{"formula": "syngenite (K2Ca(SO4)2·H2O)", "case": "(010)-oriented surface, K termination above 2 O, from the bulk band edges", "xc": "r²SCAN", "E_vac − E_CBM [eV]": -0.49}
{"formula": "TiV15O24", "sg": "P1", "case": "(010) surface, ending in half a plane of O over half a plane of V, half a plane of O, 2 V, 2 O, 2 O, 2 V, 2 O, 2 V, 2 O, 2 O, 2 V, 2 O and 2 V", "xc": "r²SCAN", "vacuum work function [eV]": 3.91}
{"formula": "cubic spinel In2ZnS4", "case": "In antisite on the Zn site, in the growth that favours it most", "xc": "r²SCAN with HSE06 band edges", "defect formation enthalpy with the Fermi energy at midgap [eV]": -0.64}
{"formula": "TiZr3Sr4O12", "sg": "No. 2", "case": "substitutional N on the O site, site 2i at 0.24 0.73 0.53", "xc": "r²SCAN with HSE06 band edges", "emission bandwidth at 300 K for electron capture by a center of charge 0 [eV]": 0.71}
{"formula": "sapphire (Al2O3)", "case": "oxygen divacancy (V_O–V_O)", "xc": "HSE", "magnetic moment (q = +4) [Bohr magnetons]": 0, "magnetic moment (q = +2) [Bohr magnetons]": 0, "magnetic moment (q = +1) [Bohr magnetons]": 1, "magnetic moment (q = 0) [Bohr magnetons]": 0, "magnetic moment (q = -1) [Bohr magnetons]": 1, "magnetic moment (q = -2) [Bohr magnetons]": 0}
{"formula": "orthorhombic SiP", "sg": "Cmc21", "case": "interstitial H, in the growth that favours it most", "xc": "r²SCAN+rVV10 with HSE06 band edges", "defect formation enthalpy with the Fermi energy at midgap [eV]": 1.31}
{"formula": "Bi2O3", "sg": "P21/c", "case": "Pb on Bi's site, site 4e at 0.21 0.59 0.07", "xc": "DD-RSH-CAM", "remark": "further charges may be stable", "ε(−/+) − Ev [eV]": 1.03, "Ec − ε(−/+) [eV]": 2.87}
{"formula": "(10-11)-oriented Pt5Pu surface", "sg": "No. 191", "case": "Pt termination above Pt and Pt and, on the other side, PuPt2 termination above Pt", "xc": "r²SCAN", "γ_avg [J m-2]": 1.80, "average tensile surface stress (τ11 + τ22)/2 [N/m]": 1.3}
{"formula": "(10-11)-oriented InMnO3 surface", "sg": "No. 194", "case": "a half-occupied layer of In termination above 2 O", "xc": "r²SCAN+U", "site-projected magnetic moment of the outermost Mn atoms [Bohr magnetons]": 3.15}
{"formula": "Cu2Sb", "sg": "P4/nmm", "case": "(101) surface, ending in Sb over Cu", "xc": "r²SCAN", "Sb surface-atom displacement along the outward normal, referenced to the slab center [Å]": -0.14}
{"formula": "sinoite (Si2N2O)", "case": "substitutional P on the Si site", "xc": "HSE", "metastable ε(0/+) − Ev [eV]": 5.40, "metastable Ec − ε(0/+) [eV]": 1.21, "metastable ε(−/0) − Ev [eV]": 3.97, "metastable Ec − ε(−/0) [eV]": 2.64, "metastable ε(2−/−) − Ev [eV]": 6.38, "metastable Ec − ε(2−/−) [eV]": 0.23}
{"formula": "C10H8N6Se2Zn", "sg": "No. 64", "case": "substitutional P on the N site, site 16g at 0.17 0.06 0.15, in equilibrium with the phases into which the crystal would decompose", "xc": "r²SCAN+rVV10 with HSE06 band edges", "defect formation enthalpy with the Fermi energy at midgap [eV]": 2.58}
{"formula": "Sr2MgWO6", "sg": "Fm-3m", "case": "(100) surface, ending in Sr2O2 over MgWO4, from the bulk band edges", "xc": "r²SCAN", "E_vac − E_CBM [eV]": 1.60}
{"formula": "(10-10)-oriented Ge3PO4F3 surface", "sg": "No. 146", "case": "Ge (out of Ge2O) termination above F (out of GeF), O, a half-occupied layer of F and PO, from the bulk band edges", "xc": "HSE", "valence band maximum below the vacuum level [eV]": 7.95}
{"formula": "LiVO5Te", "sg": "No. 19", "case": "Li antisite on the Te site, in the growth that favours it most", "xc": "r²SCAN with HSE06 band edges", "E_f(q = +1, EF = E_VBM) [eV]": 2.22, "E_f(q = 0, EF = E_VBM) [eV]": 4.29, "E_f(q = -1, EF = E_VBM) [eV]": 5.55, "E_f(q = -3, EF = E_VBM) [eV]": 9.30}
{"formula": "CsBiGeS4", "sg": "P21/c", "case": "(001) surface, ending in Cs over S", "xc": "r²SCAN+rVV10", "mean in-plane tensile surface stress [N/m]": 0.1}
{"formula": "AgInS2O8", "sg": "No. 12", "case": "O interstitial", "xc": "r²SCAN with HSE06 band edges", "remark": "further charges may be stable", "zero-phonon transition energy for electron capture by the q = 0 defect [eV]": 2.67, "structural relaxation energy after a defect of charge 0 captures an electron [eV]": 1.07, "avg. phonon energy (e⁻ capture at q = 0) [meV]": 69, "classical nonradiative multiphonon (NMP) barrier for electron capture in charge state 0 [eV]": 0.61, "photoluminescence peak energy for radiative recombination of a conduction-band electron with the defect in charge state 0 [eV]": 1.61, "emission bandwidth at 300 K for electron capture by a center of charge 0 [eV]": 0.69}
{"formula": "(100)-oriented ZrMg6O8 surface", "sg": "No. 225", "case": "O termination above Mg4O2, from the bulk band edges", "xc": "r²SCAN", "E_vac − E_CBM [eV]": 0.40}
{"formula": "NbPd2", "sg": "Immm", "case": "dilute Al solute", "xc": "r²SCAN", "remark": "it replaces Pd", "enthalpy of dissolution per solute atom at saturation [eV]": 0.30, "volume change [Å³ per solute atom]": 0.8}
{"formula": "MgTa2Ir3Sb3", "sg": "Cc", "case": "C on Sb's site, site 4a at 0.25 0.25 0.26", "xc": "r²SCAN with HSE06 band edges", "zero-phonon transition energy for electron capture by the q = 0 defect [eV]": 0.78, "structural relaxation energy after a defect of charge 0 captures an electron [eV]": 0.12, "avg. phonon energy (e⁻ capture at q = 0) [meV]": 24, "HR factor S, lower limit (e⁻ capture, charge state 0)": 5.1, "classical nonradiative multiphonon (NMP) barrier for electron capture in charge state 0 [eV]": 0.89, "photoluminescence peak energy for radiative recombination of a conduction-band electron with the defect in charge state 0 [eV]": 0.66}
{"formula": "Ni4B3", "sg": "No. 15", "case": "Cu as a dilute alloying solute", "xc": "r²SCAN", "remark": "it replaces Ni", "enthalpy of dissolution per solute atom at saturation [eV]": 0.35, "volume change [Å³ per solute atom]": 1.1}
{"formula": "CaMg2N2", "sg": "P-3m1", "case": "interstitial Ca", "xc": "r²SCAN with HSE06 band edges", "remark": "further charges may be stable", "ε(+/2+) − Ev [eV]": 3.19, "Ec − ε(+/2+) [eV]": 0.06, "ε(0/+) − Ev [eV]": 3.24, "Ec − ε(0/+) [eV]": 0.02}
{"formula": "(110)-oriented AgPtMg2Ba surface", "sg": "No. 107", "case": "a half-occupied layer of Mg termination above BaPtAg", "xc": "r²SCAN", "surface formation energy [J m-2]": 0.77}
{"formula": "HgNO4H", "sg": "No. 14", "case": "small hole polaron", "xc": "r²SCAN+rVV10", "polaron stabilization energy [eV]": 0.84, "trap level above the valence band edge [eV]": 2.03, "distortion energy E_dist [eV]": 1.19}
{"formula": "ZrHf7O16", "sg": "No. 1", "xc": "r²SCAN", "formation energy from the elements [eV atom⁻¹]": -3.77}
{"formula": "Ni3In", "sg": "P63/mmc", "case": "dilute Ta solute", "xc": "r²SCAN", "remark": "it replaces In", "enthalpy of dissolution per solute atom at saturation [eV]": -0.05, "volume change [Å³ per solute atom]": -3.9}
{"formula": "(10-10)-oriented AlMgLa3S7 surface", "sg": "No. 173", "case": "a half-occupied layer of Mg termination above S", "xc": "r²SCAN", "Mg surface-atom displacement along the outward normal, referenced to the slab center [Å]": -0.38}
{"formula": "zinc-blende SiGe", "sg": "F-43m", "case": "C on Si's site next to Sn on Ge's site, an ordered alloy", "xc": "r²SCAN", "remark": "C_Si–Sn_Ge(0) can rearrange into a lower defect; C_Si(0) can rearrange into a lower defect; Sn_Ge(0) can rearrange into a lower defect", "binding energy of the complex ((C_Si–Sn_Ge)^0 formed from C_Si^0 + Sn_Ge^0, > 0 is attractive) [eV]": 0.37}
{"formula": "wurtzite GaN", "sg": "P63mc", "case": "B on Ga's site next to Cd on Ga's site", "xc": "HSE", "remark": "shallow levels aren't counted", "maximum stable charge [e]": 1, "lowest stable charge state q_min [e]": -1}
{"formula": "SnHfS3", "sg": "No. 62", "case": "substitutional Sb on the Sn site, in the growth that favours it most", "xc": "r²SCAN+rVV10 with HSE06 band edges", "remark": "further charges may be stable", "defect formation enthalpy with the Fermi energy at midgap [eV]": 0.17}
{"formula": "HgMg3Te4", "sg": "No. 215", "case": "substitutional N on the Te site", "xc": "r²SCAN+rVV10 with HSE06 band edges", "zero-phonon transition energy for electron capture by the q = 0 defect [eV]": 1.56, "structural relaxation energy after a defect of charge 0 captures an electron [eV]": 0.52, "avg. phonon energy (e⁻ capture at q = 0) [meV]": 17, "HR factor S, lower limit (e⁻ capture, charge state 0)": 31.4, "classical nonradiative multiphonon (NMP) barrier for electron capture in charge state 0 [eV]": 0.52, "photoluminescence peak energy for radiative recombination of a conduction-band electron with the defect in charge state 0 [eV]": 1.04}
{"formula": "(001)-oriented Sb2S3 surface", "sg": "No. 12", "case": "S termination above S and Sb, from the bulk band edges", "xc": "HSE", "valence band maximum below the vacuum level [eV]": 6.38}